Simulation summary

r2SCAN gives Ti4CP2N in P-3m1 a V_zz(C) of 0.29 ×10²¹ V/m², an electric field gradient asymmetry η at the carbon nucleus of 0.00, a V_zz(P) of -2.75 ×10²¹ V/m², an electric field gradient asymmetry η at the phosphorus nucleus of 0.00, a V_zz(N) of -0.07 ×10²¹ V/m² and an electric field gradient asymmetry η at the nitrogen nucleus of 0.00.

r2SCAN+rVV10 predicts that Ga1 Ni2 Te3 in P-3m1 has a V_zz(Ga) of 1.92 ×10²¹ V/m², an electric field gradient asymmetry η at the gallium nucleus of 0.00, an absolute value of the nuclear quadrupole coupling constant of gallium of 7.92 MHz, a highest nuclear quadrupole resonance frequency of gallium of 3.96 MHz, a V_zz(Te) of -6.31 ×10²¹ V/m² and an electric field gradient asymmetry η at the tellurium nucleus of 0.34.

r2SCAN gives B2 La3 N3 Rh2 in I4/mmm a V_zz(Rh) of 19.8 ×10²¹ V/m², an electric field gradient asymmetry η at the rhodium nucleus of 0.00, a V_zz(B) of -1.57 ×10²¹ V/m², an electric field gradient asymmetry η at the boron nucleus of 0.00, an absolute value of the nuclear quadrupole coupling constant of boron of 1.54 MHz and a highest nuclear quadrupole resonance frequency of boron of 0.768 MHz.

r2SCAN predicts that Al3 Ni2 Ru1 in P4/mmm has a V_zz(Ni) of -1.21 ×10²¹ V/m², an electric field gradient asymmetry η at the nickel nucleus of 0.00, an absolute value of the nuclear quadrupole coupling constant of nickel of 4.73 MHz, a highest nuclear quadrupole resonance frequency of nickel of 2.37 MHz, a V_zz(Ru) of 4.96 ×10²¹ V/m² and an electric field gradient asymmetry η at the ruthenium nucleus of 0.00.